{"compound": "reaction ZrI* + H* → Zr* + HI* on Si-terminated ZrSi2(021) (axes c < a < b)", "method": "harmonic transition-state theory on r²SCAN+rVV10//rev-vdW-DF2", "remark": "the same calculation in rev-vdW-DF2 missed its lab check on barriers; the path's real top is probably higher; probably too high; only an estimate, as no saddle converged", "base-10 logarithm of the per-site forward rate constant in s⁻¹ at 200 °C and unit coverages": -15.2, "base-10 logarithm of the per-site forward rate constant in s⁻¹ at 300 °C and unit coverages": -10.0, "base-10 logarithm of the per-site forward rate constant in s⁻¹ at 400 °C and unit coverages": -6.3, "log10 of the backward rate constant in site⁻¹ s⁻¹ at 300 °C and unit coverages": 12.5}
{"compound": "bare amorphous HfO2", "system": "surface O atom (bonded to H and 2 Hf; 0.5 Å below the adsorbate-free surface's top heavy atom) beside reacted EtSH (split into C2H5S (on Hf) and H (on O)), coverage 0.84 per nm²", "method": "HSE06 ΔSCF on r²SCAN+rVV10 geometries", "remark": "its lab check passed, but had no case like this; one small patch, and a learned potential made the glass; other products may be lower", "O 1s BE (vs. E_vac of the adsorbate-free surface, one-point calibration to experiment) [eV]": 536.97, "O 1s chemical shift referenced to the substrate's own O 1s line [eV]": 1.35}